According to PET-OMat-S (machine-learned potential), SnGeSeTe in P4mm, no. 99 has an isotropic shear modulus μ (Hill approximation) of 13.73 GPa, a Young's modulus (Voigt–Reuss–Hill average) of 35.17 GPa, a Hill-averaged Poisson ratio of 0.281, an isotropic aggregate VP of 2.822 km/s, an aggregate shear-wave velocity VS of 1.558 km/s and a Debye temperature from elastic wave velocities of 167.8 K.
According to GFN1-xTB (tight binding), AlGaInAs3 in P3m1, no. 156 has an isotropic shear modulus μ (Hill approximation) of 17.56 GPa, a Young's modulus (Voigt–Reuss–Hill average) of 48.02 GPa, a second-order elastic constant C11 of 92.30 GPa, a second-order elastic constant C12 of 45.73 GPa, a second-order elastic constant C13 of 42.61 GPa and a second-order elastic constant C33 of 96.83 GPa.
According to LDA, Sn3As4 in P-43m, no. 215 has an isotropic shear modulus μ (Hill approximation) of 24.67 GPa, a Young's modulus (Voigt–Reuss–Hill average) of 62.65 GPa, a second-order elastic constant C11 of 67.77 GPa, a second-order elastic constant C12 of 34.16 GPa and a second-order elastic constant C44 of 31.91 GPa.
At the rev-vdW-DF2 level, Sc2SeTe2 in R-3m, no. 166 shows an isotropic shear modulus μ (Hill approximation) of 20.44 GPa, a Young's modulus (Voigt–Reuss–Hill average) of 50.59 GPa, a second-order elastic constant C11 of 86.79 GPa, a second-order elastic constant C12 of 20.39 GPa and a second-order elastic constant C13 of 12.36 GPa.
According to MACE-MPA-0 (machine-learned potential), GaB2N2P in P3m1, no. 156 has an isotropic shear modulus μ (Hill approximation) of 78.60 GPa, a Young's modulus (Voigt–Reuss–Hill average) of 206.3 GPa, a second-order elastic constant C11 of 272.8 GPa, a second-order elastic constant C12 of 170.9 GPa, a second-order elastic constant C13 of 99.74 GPa and a second-order elastic constant C33 of 360.5 GPa.
According to MACE-MPA-0 (machine-learned potential), SrPbCrNbO6 in F-43m has an isotropic shear modulus μ (Hill approximation) of 81.21 GPa, a Young's modulus (Voigt–Reuss–Hill average) of 208.7 GPa, a second-order elastic constant C11 of 270.2 GPa, a second-order elastic constant C12 of 107.8 GPa and a second-order elastic constant C44 of 81.22 GPa.
According to MACE-MPA-0 (machine-learned potential), TaCrO2S2 in Cmmm, no. 65 has an isotropic shear modulus μ (Hill approximation) of 65.72 GPa and a Young's modulus (Voigt–Reuss–Hill average) of 164.1 GPa.
At the PBEsol level, In3GaSb2As2 in P-4m2 shows an isotropic shear modulus μ (Hill approximation) of 22.69 GPa, a Young's modulus (Voigt–Reuss–Hill average) of 59.16 GPa, a second-order elastic constant C11 of 80.05 GPa, a second-order elastic constant C12 of 31.24 GPa, a second-order elastic constant C13 of 39.24 GPa and a second-order elastic constant C33 of 72.83 GPa.